Calculated properties

Cd2Mg5S4Se3 (R3m) / r2SCAN meta-GGA / me* 0.28 m0